Calculated properties

| compound | space group | system | method | remark | electron affinity [eV] |
|---|---|---|---|---|---|
| Ca$_2$AuO$_2$Br | R$\bar{3}$m | (11$\bar{2}$0) surface plane, thickness t = 3.8 Å | MGGAC | - | 1.31 |
| Ag$_3$BrI$_2$ | Imm2 | (100) surface plane, thickness t = 11.3 Å | TASK | - | 3.40 |
| SrTe$_3$ | P$\bar{4}$2$_1$m | (100) surface plane, thickness t = 15.5 Å | HSE06 | - | 3.95 |
| In$_3$AsS$_3$ | Cm | (010) surface plane, thickness t = 4.0 Å | PBEsol | doubtful | 4.28 |
| In$_3$Al$_2$N$_2$P$_3$ | Imm2 | (100) surface plane, thickness t = 7.5 Å | HSE12s | - | 4.08 |
| ZrSSe | - | sheet | rev-vdW-DF2 | doubtful | 5.28 |
| SrHN | I4mm | (110) surface plane, thickness t = 10.6 Å | HSE12 | - | 0.92 |
| (11-20) At1 Co1 O6 Pb1 surface | P312, no. 149 | 7.8 Å slab | r²SCAN | - | 5.93 |
| Ag$_2$SnSe$_2$Te | Cmc2$_1$ | (010) surface plane, thickness t = 3.8 Å | PBEsol | - | 4.28 |
| gadolinium oxide | - | (11-20) film, ca. 7 Å thick, outermost gadolinium exchanged for gallium | HISS | - | 4.15 |
| lithium oxide | P4$_2$/mnm | (001) surface plane, thickness t = 18.4 Å | HISS | - | 1.22 |
| InGaAlP$_3$ | Cc | (010) surface plane, thickness t = 5.9 Å | v2-sregTM | - | 4.63 |
| MgBeSe$_2$ | Cm | (010) surface plane, thickness t = 7.7 Å | HISS | - | 2.68 |
| ZrSe$_2$I$_2$ | - | tellurium substituting for selenium (site 1 of 2) in a sheet, site fraction 1/12 | r²SCAN | doubtful | 4.44 |
| ordered PbS$_{0.5}$Te$_{0.5}$ | C2/m | (001) surface plane, thickness t = 7.2 Å | LDA | - | 4.21 |
| CuBSe$_2$ | Pna2$_1$ | (010) surface plane, thickness t = 11.0 Å | HSE06 | - | 3.19 |